Calculated properties

Crystal	Symmetry	System	Theory	Work function [eV]
Dy2Ir2Sn	C2/c	(001) surface	r2SCAN	3.49
GaSnTe	R-3m	(0001)-oriented surface	r2SCAN+rVV10	4.40
Co4RuAl	C2/m	(101)-oriented surface	r2SCAN	4.79
Ge2Te3	P-31m	(10-13)-oriented surface	r2SCAN+rVV10	4.88
CaPd5Ge2	Immm	(100)-oriented surface	r2SCAN	4.15
A15 Mo3Os	Pm-3n	(111) surface	r2SCAN+rVV10	4.34
Mn3FeGe2	Ibam	(010)-oriented surface, spin-restricted	r2SCAN+rVV10	4.58
Pr2CdSi2	P4/mbm	(301) surface	r2SCAN	3.33